When one impact of a neutral 35 eV Ar atom on Cu(111) surface, bare before 9.1 Cl per nm² were added (normal incidence, aimed at a point 0.1 Å from the middle of the widest gap between the top atoms, trajectory passing 0.09 Å from a Cu atom 0.5 Å below the top and 1.39 Å from a Cu atom 2.5 Å below the top, slab at 0 K, at peak force on the projectile) is calculated with r2SCAN molecular dynamics (remark: one trajectory, not a mean), the F_projectile is 98.2 eV/Å, the distance between the projectile and the nearest Cu atom is 1.30 angstrom, the depth z of the projectile (z = 0 at the topmost host atom, z > 0 below) is -0.71 angstrom and the projectile kinetic energy E_k is 5.60 eV.
When one impact of a neutral 50 eV Xe atom on Si(100)-(2×1):Cl with one Cl per dimer Si atom (normal incidence, impact parameter 1.91 Å to Si (1.2 Å below the top) and 0.14 Å to another Si (2.5 Å below the top), slab at 0 K, at the instant of peak force on the projectile) is calculated with r2SCAN molecular dynamics (remark: one trajectory, not a mean), the F_projectile is 23.9 eV/Å, the distance between the projectile and the nearest Si atom is 1.89 angstrom and the projectile kinetic energy E_k is 24.90 eV.
When one impact of a neutral 25 eV Ar atom on bare monoclinic HfO2(-111) (incident at 30° from the normal, on a line that passes 0.55 Å from Hf 1.2 Å below the top and 1.68 Å from O 0.6 Å below the top, slab at 0 K, at the moment of the greatest force on the projectile) is calculated with r2SCAN molecular dynamics (remark: one trajectory, not a mean), the F_projectile is 66.1 eV/Å, the distance between the projectile and the nearest Hf atom is 1.60 angstrom, the depth z of the projectile (z = 0 at the topmost host atom, z > 0 below) is -0.24 angstrom and the projectile kinetic energy E_k is 3.42 eV.
When one impact of a neutral 25 eV Ar atom on α-quartz SiO₂(0001), geminal silanol density 9.7 nm⁻², loaded with 2.8 nm⁻² HCl (incident along the normal, on a line that passes 1.88 Å from Cl 2.1 Å above the top and 0.48 Å from H 0.6 Å above the top, slab at 0 K, at the moment of the greatest force on the projectile) is calculated with r2SCAN molecular dynamics (remark: one trajectory, not a mean), the F_projectile is 19.3 eV/Å, the distance between the projectile and the nearest O atom is 1.74 angstrom and the depth z of the projectile (z = 0 at the topmost host atom, z > 0 below) is -1.31 angstrom.